Calculated properties

Compound  System  Functional  Remark  Relative energy with respect to the NaCl-type structure [meV per formula unit]
wurtzite-structure CaO with 1 of its Ca atoms replaced by Be, 16 formula units per cell  at zero stress  r2SCAN+rVV10  not checked against measurements; the wurtzite cell's phonons weren't tested  219.3